DFT results

HSE06 on r²SCAN geometries gives a Zn atom (neighbours O at 1.88 and 2.19 Å; H at 1.68 Å; nearest metal Ga at 2.54 Å; 1.68 Å from the defect) at an O vacancy holding one H (charge 0; as H on metal; the missing O was bonded to 1 In and 2 Zn; nearest metals Zn at 1.9 Å, In at 2.4 Å, Zn at 2.9 Å, Ga at 3.1 Å and Ga at 3.4 Å) in amorphous InGaZnO₄ with a low mass density of 5.24 g cm⁻³ (remark: a learned potential made the glass; the structure isn't a minimum in HSE06; this form is never the stable one in HSE06) a l = 0 component of the spin population in the atom's PAW augmentation sphere of 0.078 electrons, an on-site p spin magnetisation within the PAW radius of 0.083 electrons and a nd↑ − nd↓ in the atom's PAW sphere of 0.005 electrons. PBE0-D3(BJ)//ωB97X-D3(BJ) predicts that the gas-phase dissociative electron attachment e⁻ + RuCpEt(CO)2 → RuCp(CO)2 + C2H5⁻ (remark: not checked against measurements) has a thermochemical threshold at 0 K of 2.51 eV. B2GP-PLYP-D3(BJ)//ωB97X-D3(BJ) gives the gas-phase dissociative ionization e⁻ + norbornadiene → C7H7 (SMILES C1=CC2C=C[C]1C2) + H⁺ + 2 e⁻ (parent molecule: bicyclo[2.2.1]hepta-2,5-diene) (remark: this method's mean absolute error is over its lab check's limit) a thermochemical threshold at 0 K of 18.15 eV. scalar-relativistic r²SCAN predicts that an isolated neutral Cl–Pd atom pair (lowest electronic state found) has a HOMO level at 0.25 Å separation of -6.71 eV, a HOMO level at 0.3 Å separation of -5.72 eV, a HOMO level at 0.35 Å separation of -7.40 eV, a HOMO level at 0.4 Å separation of -5.71 eV, a HOMO level at 0.45 Å separation of -4.78 eV and a HOMO level at 0.5 Å separation of -3.85 eV.